Simulation summary

formula, system, method, remark, result
O at the asymmetric 35.4° grain boundary (1 -4 1)/(-11 -4 5) (Σ27) in fcc Cu, "lowest arrangement found, 2.46 solute atoms per nm²", PBEsol + Landauer transport, the same calculation in r2SCAN missed its lab check on pure metals' clean boundaries; the solute changed the boundary's structure, solute-induced increase in specific grain boundary resistance 0.317 fΩ m²; specific resistance 0.485 fΩ m²; mean probability of electron backscattering at the interface 35.5 %; conductance per area from the Landauer formula 0.7313 ×10¹⁵ S/m²
interstitial H at the Σ5 (310)[001] symmetric tilt grain boundary in fluorite CoSi2, 1.12 solute atoms per nm², r2SCAN + Landauer transport, this method missed its lab check on pure metals' clean boundaries; a lower structure may exist; may not be converged, solute-induced increase in specific grain boundary resistance 0.16 fΩ m²; specific resistance 2.51 fΩ m²; mean probability of electron backscattering at the interface 66.7 %; conductance per area from the Landauer formula 0.2651 ×10¹⁵ S/m²
Cu at the symmetric (11-23)[1-100] tilt GB in Ru (hcp), "substituting for Ru, 1.21 solute atoms per nm²", r2SCAN + Landauer transport, this method missed its lab check on pure metals' clean boundaries; may not be converged, solute-induced increase in specific grain boundary resistance -0.001 fΩ m²; specific resistance 0.648 fΩ m²; mean probability of electron backscattering at the interface 53.0 %; conductance per area from the Landauer formula 0.8183 ×10¹⁵ S/m²
nitrogen impurity in the Σ = 5 (001) twist grain boundary of bcc molybdenum, "interstitial, 2.01 solute atoms per nm²", PBEsol + Landauer transport, the same calculation in r2SCAN missed its lab check on pure metals' clean boundaries; may not be converged, solute-induced increase in specific grain boundary resistance 0.18 fΩ m²; specific resistance 1.26 fΩ m²; mean probability of electron backscattering at the interface 61.5 %; conductance per area from the Landauer formula 0.4900 ×10¹⁵ S/m²
H at the asymmetric 52.2° grain boundary (3 -4 0)/(2 -11 10) (Σ75) in CsCl-type NiAl, "lowest arrangement found, 3.25 solute atoms per nm²", r2SCAN + Landauer transport, this method missed its lab check on pure metals' clean boundaries; may not be converged, solute-induced increase in specific grain boundary resistance 0.035 fΩ m²; specific resistance 0.758 fΩ m²; mean electron reflectance with the (3 -4 0) grain as the incident side 43.6 %; mean electron reflectance with the (2 -11 10) grain as the incident side 44.1 %; conductance per area from the Landauer formula 0.5786 ×10¹⁵ S/m²
Si_Ru at the Σ5(210)[001] STGB in RuAl (CsCl structure), 2.51 solute atoms per nm², r2SCAN + Landauer transport, this method missed its lab check on pure metals' clean boundaries; the solute changed the boundary's structure; may not be converged, solute-induced increase in specific grain boundary resistance 0.69 fΩ m²; specific resistance 2.50 fΩ m²; mean probability of electron backscattering at the interface 77.0 %; conductance per area from the Landauer formula 0.3083 ×10¹⁵ S/m²
H interstitial at the (110) twin boundary of MnP-type NiSi, 1.47 solute atoms per nm², LAK + Landauer transport, the same calculation in r2SCAN missed its lab check on pure metals' clean boundaries, solute-induced increase in specific grain boundary resistance 0.010 fΩ m²; specific resistance 1.19 fΩ m²; mean probability of electron backscattering at the interface 41.7 %; conductance per area from the Landauer formula 0.3495 ×10¹⁵ S/m²
Si-decorated Σ11 (113)[1-10] STGB of FCC Ir, "substituting for Ir, 1.17 solute atoms per nm²", r2SCAN + Landauer transport, this method missed its lab check on pure metals' clean boundaries; may not be converged, solute-induced increase in specific grain boundary resistance 0.074 fΩ m²; specific resistance 0.359 fΩ m²; mean probability of electron backscattering at the interface 42.2 %; conductance per area from the Landauer formula 1.177 ×10¹⁵ S/m²
H in fcc Rh (at the Σ3 (111)[1-10] coherent twin STGB), "interstitial, 3.2 solute atoms per nm²", r2SCAN + Landauer transport, this method missed its lab check on pure metals' clean boundaries; the solute hardly binds there; the solute's site lies off the boundary plane; may not be converged, solute-induced increase in specific grain boundary resistance 0.0113 fΩ m²; specific resistance 0.0850 fΩ m²; mean probability of electron backscattering at the interface 15.8 %; conductance per area from the Landauer formula 1.862 ×10¹⁵ S/m²
interstitial B at the Σ11 (113)[1-10] symmetric tilt grain boundary in L12 Al3Sc, 1.81 solute atoms per nm², r2SCAN + Landauer transport, this method missed its lab check on pure metals' clean boundaries; may not be converged, solute-induced increase in specific grain boundary resistance -0.24 fΩ m²; specific resistance 1.49 fΩ m²; mean probability of electron backscattering at the interface 46.1 %; conductance per area from the Landauer formula 0.3087 ×10¹⁵ S/m²